Calculated properties

According to sX-LDA, Ag2CdSiSe2Te2 in Cm, No. 8 has a theoretical band gap of 0.9 eV.

According to BLYP, Os4Si3Ge3 in C222 has a theoretical band gap of 0.8 eV.

According to hybrid DFT (HSE06), BaLaMn2S5 in P4/mmm, No. 123 (at 4 GPa) has a theoretical band gap of 0.0 eV.

According to vdW-DF3-opt2, BaHfAsPO8 in Cm, No. 8 (+0.8% biaxial strain in the (100) plane) has a theoretical band gap of 4.5 eV.